First-principles data

With DFT (LDA), we obtain for a sheet of TiV2Se6 an average DOS within approximately ±0.4 eV of the Fermi level of 0.582 states/eV per atom, an electron spin polarization in an energy window around EF of 18.54 % and a maximum atom-resolved spin moment of 0.711 μ_B.